Simulation summary

r²SCAN+rVV10 run on freestanding ZrO₂ membrane with (101) faces and 6 cation layers, derived from the tetragonal P42/nmc polymorph, indexed on a 3.6 × 3.6 × 5.2 Å cell, with 2 H2O taken up on each face, doped with 1 Si for Zr per 45 Å² cell, dopants in the middle layers (remark: not checked against measurements) finished: mean Si ECoN = 4.0, average Si–ligand distance in the first coordination shell = 1.688 Å, average q_Bader(Si) = 3.20 e, average bond vector change in regions remote from the dopants = 0.05 Å